Computed values

formula & case & theory & remark & surface energy [J/m2] \\
\hline
wurtzite BN & (10-10) surface, 8.8 Å film & PW91 & doubtful: it includes the strain energy of another functional's geometry & 2.3 \\